Calculated properties

* Ba₂LaTaO₆ (R3̄), Re atom occupying a Ta lattice site (ReTa), 1 out of 4: PBEsol substitution energy 5.4 eV